Computed values

Task: estimate the strained cells' levels (r2SCAN, without spin-orbit coupling) result for CdZnSb2 (Pca21) (temperature: 600, bands: hse06, carriers: electrons, doping: 19).
Answer: conduction-band deformation potential 1.8 eV

Q: What does strained cells' levels (r2SCAN, without spin-orbit coupling) give for Mg2 Sb3 Sr2 (C2/m, no. 12)?
A: The conduction-band deformation potential is 2.1 eV.